{"formula": "amorphous oxide of In and Zn in the atomic ratio 1:3", "case": "Zn atom (bonded to 4 O; 3.86 Å from the defect) at an O vacancy holding two H (charge +2; as one H on metal and a hydroxyl; the missing O was bonded to 1 In and 3 Zn; nearest metals Zn at 2.0 Å, Zn at 2.3 Å, Zn at 2.4 Å, In at 2.4 Å and Zn at 3.2 Å)", "xc": "LAK on r2SCAN geometries", "remark": "such values missed their lab check; a learned potential made the glass", "⁶⁷Zn NQCC (C_Q) [MHz]": -15.0}
{"formula": "low-density amorphous InGaZnO4 (5.53 g/cm³)", "case": "Zn atom (bonded to 4 O at 1.93 to 2.07 Å) (the higher in coupling of 2 such), melt-quench model no. 7, without defects", "xc": "HSE06 on r2SCAN geometries", "remark": "such values missed their lab check; a learned potential made the glass", "⁶⁷Zn NQCC (C_Q) [MHz]": 20.7}